Simulation summary

tungsten molybdenum oxide WMoO6, substitutional Ta impurity at the W site in a sheet, 1 in 4
functional: PBEsol
remark: doubtful
net spin magnetization integrated over the cell: 0.476 Bohr magnetons
maximum spin magnetic moment on a single atom: 0.153 Bohr magnetons

scandium zinc indium oxide ScZnInO4 (R3m, #160), substitutional Au impurity at the Zn site, 1 in 4
functional: PBE
net spin magnetization integrated over the cell: 1 Bohr magnetons
maximum spin magnetic moment on a single atom: 0.396 Bohr magnetons

TaVO5 (Pnma), W substituting for V, 1 in 4
functional: r2SCAN+rVV10
net spin magnetization integrated over the cell: 0.901 Bohr magnetons
maximum spin magnetic moment on a single atom: 0.341 Bohr magnetons

Ge2SeSnTe2 (P3m1, #156), substitutional B impurity at the Ge site (next to 6 Te), 12.5% B
functional: PBE
net spin magnetization integrated over the cell: 0.974 Bohr magnetons
maximum spin magnetic moment on a single atom: 0.578 Bohr magnetons